First-principles data

Within DFT-r2SCAN, Cs2KAsO4 (space group P21/m) is found to have a zz component of the K electric-field-gradient tensor in its principal axis system of -1.88 ×10²¹ V/m², a (Vxx − Vyy)/Vzz at the K site of 0.59, a modulus of the potassium nuclear quadrupole coupling e²Qq/h of 2.74 MHz, a highest zero-field quadrupole resonance frequency of the K nuclei of 1.44 MHz, a zz component of the As electric-field-gradient tensor in its principal axis system of -1.76 ×10²¹ V/m² and a (Vxx − Vyy)/Vzz at the As site of 0.38.
Pt2Bi3Te (space group P21) was studied in r²SCAN+rVV10, where its zz component of the Te electric-field-gradient tensor in its principal axis system equals -8.92 ×10²¹ V/m² and its (Vxx − Vyy)/Vzz at the Te site equals 0.03.
Within DFT-r2SCAN, AgRhF6 (space group P-1) is found to have a zz component of the Ag electric-field-gradient tensor in its principal axis system of -13.1 ×10²¹ V/m², a (Vxx − Vyy)/Vzz at the Ag site of 0.26, a zz component of the Rh electric-field-gradient tensor in its principal axis system of -15.8 ×10²¹ V/m² and a (Vxx − Vyy)/Vzz at the Rh site of 0.37.
CsMoO(P2O7) (space group P21/c) was studied in r²SCAN+U, where its zz component of the Cs electric-field-gradient tensor in its principal axis system equals 6.01 ×10²¹ V/m², its (Vxx − Vyy)/Vzz at the Cs site equals 0.49, its modulus of the cesium nuclear quadrupole coupling e²Qq/h equals 0.499 MHz, its highest zero-field quadrupole resonance frequency of the Cs nuclei equals 0.104 MHz, its zz component of the Mo electric-field-gradient tensor in its principal axis system equals 5.29 ×10²¹ V/m² and its (Vxx − Vyy)/Vzz at the Mo site equals 0.54.
Within DFT-r2SCAN, Hf4C2BiAs (space group P-6m2) is found to have a zz component of the C electric-field-gradient tensor in its principal axis system of 0.15 ×10²¹ V/m², a (Vxx − Vyy)/Vzz at the C site of 0.00, a zz component of the Bi electric-field-gradient tensor in its principal axis system of -49.7 ×10²¹ V/m², a (Vxx − Vyy)/Vzz at the Bi site of 0.00, a modulus of the bismuth nuclear quadrupole coupling e²Qq/h of 508 MHz and a highest zero-field quadrupole resonance frequency of the Bi nuclei of 84.6 MHz.
WNi12Al3 (space group P4/mmm) was studied in DFT-r2SCAN, where its zz component of the W electric-field-gradient tensor in its principal axis system equals 4.22 ×10²¹ V/m² and its (Vxx − Vyy)/Vzz at the W site equals 0.00.
Within DFT-r2SCAN, ScMgCu10 (space group Pmmm) is found to have a zz component of the Sc electric-field-gradient tensor in its principal axis system of 3.42 ×10²¹ V/m², a (Vxx − Vyy)/Vzz at the Sc site of 0.08, a modulus of the scandium nuclear quadrupole coupling e²Qq/h of 18.2 MHz, a highest zero-field quadrupole resonance frequency of the Sc nuclei of 3.90 MHz, a zz component of the Mg electric-field-gradient tensor in its principal axis system of 1.66 ×10²¹ V/m² and a (Vxx − Vyy)/Vzz at the Mg site of 0.13.
Sc4PTe2S (space group P2/m) was studied in DFT-r2SCAN, where its zz component of the P electric-field-gradient tensor in its principal axis system equals 0.19 ×10²¹ V/m², its (Vxx − Vyy)/Vzz at the P site equals 0.18, its zz component of the S electric-field-gradient tensor in its principal axis system equals -0.88 ×10²¹ V/m², its (Vxx − Vyy)/Vzz at the S site equals 0.67, its modulus of the sulfur nuclear quadrupole coupling e²Qq/h equals 1.48 MHz and its highest zero-field quadrupole resonance frequency of the S nuclei equals 0.795 MHz.
Within r²SCAN+rVV10, Ba2SiAs2 (space group P21/c) is found to have a zz component of the Si electric-field-gradient tensor in its principal axis system of 1.82 ×10²¹ V/m² and a (Vxx − Vyy)/Vzz at the Si site of 0.87.
Within DFT-r2SCAN, Sc2Ir5GaB2 (space group P4/mbm) is found to have a zz component of the Sc electric-field-gradient tensor in its principal axis system of 1.31 ×10²¹ V/m², a (Vxx − Vyy)/Vzz at the Sc site of 0.81, a modulus of the scandium nuclear quadrupole coupling e²Qq/h of 6.99 MHz, a highest zero-field quadrupole resonance frequency of the Sc nuclei of 1.39 MHz, a zz component of the Ga electric-field-gradient tensor in its principal axis system of 4.79 ×10²¹ V/m² and a (Vxx − Vyy)/Vzz at the Ga site of 0.00.
SrMg2Rh (space group Cmcm) was studied in DFT-r2SCAN, where its zz component of the Sr electric-field-gradient tensor in its principal axis system equals 6.50 ×10²¹ V/m², its (Vxx − Vyy)/Vzz at the Sr site equals 0.83, its modulus of the strontium nuclear quadrupole coupling e²Qq/h equals 47.9 MHz, its highest zero-field quadrupole resonance frequency of the Sr nuclei equals 7.52 MHz, its zz component of the Mg electric-field-gradient tensor in its principal axis system equals 1.46 ×10²¹ V/m² and its (Vxx − Vyy)/Vzz at the Mg site equals 0.44.
BaMg2MnSe4 (space group Cmcm) was studied in r²SCAN+rVV10, where its zz component of the Ba electric-field-gradient tensor in its principal axis system equals 1.81 ×10²¹ V/m², its (Vxx − Vyy)/Vzz at the Ba site equals 0.40, its modulus of the barium nuclear quadrupole coupling e²Qq/h equals 10.3 MHz, its highest zero-field quadrupole resonance frequency of the Ba nuclei equals 5.30 MHz, its zz component of the Mg electric-field-gradient tensor in its principal axis system equals 0.43 ×10²¹ V/m² and its (Vxx − Vyy)/Vzz at the Mg site equals 0.26.
SrLa4Al4TiO15 (space group Cmmm) was studied in DFT-r2SCAN, where its zz component of the Sr electric-field-gradient tensor in its principal axis system equals -0.036 ×10²¹ V/m², its (Vxx − Vyy)/Vzz at the Sr site equals 0.60, its modulus of the strontium nuclear quadrupole coupling e²Qq/h equals 0.266 MHz, its highest zero-field quadrupole resonance frequency of the Sr nuclei equals 0.043 MHz, its zz component of the Ti electric-field-gradient tensor in its principal axis system equals 1.26 ×10²¹ V/m² and its (Vxx − Vyy)/Vzz at the Ti site equals 0.18.
Within DFT-r2SCAN, ScFePt2 (space group P4/mmm) is found to have a zz component of the Sc electric-field-gradient tensor in its principal axis system of -1.00 ×10²¹ V/m², a (Vxx − Vyy)/Vzz at the Sc site of 0.00, a modulus of the scandium nuclear quadrupole coupling e²Qq/h of 5.34 MHz, a highest zero-field quadrupole resonance frequency of the Sc nuclei of 1.14 MHz, a zz component of the Fe electric-field-gradient tensor in its principal axis system of 12.1 ×10²¹ V/m² and a (Vxx − Vyy)/Vzz at the Fe site of 0.00.
Within DFT-r2SCAN, LaSc2Zr (space group Pmmm) is found to have a zz component of the La electric-field-gradient tensor in its principal axis system of 10.9 ×10²¹ V/m², a (Vxx − Vyy)/Vzz at the La site of 0.09, a modulus of the lanthanum nuclear quadrupole coupling e²Qq/h of 54.4 MHz, a highest zero-field quadrupole resonance frequency of the La nuclei of 11.6 MHz, a zz component of the Sc electric-field-gradient tensor in its principal axis system of -1.33 ×10²¹ V/m² and a (Vxx − Vyy)/Vzz at the Sc site of 0.28.
K3Tl2AcO6 (space group C2/m) was studied in DFT-r2SCAN, where its zz component of the Tl electric-field-gradient tensor in its principal axis system equals 12.5 ×10²¹ V/m², its (Vxx − Vyy)/Vzz at the Tl site equals 0.43, its zz component of the Ac electric-field-gradient tensor in its principal axis system equals 35.4 ×10²¹ V/m² and its (Vxx − Vyy)/Vzz at the Ac site equals 0.90.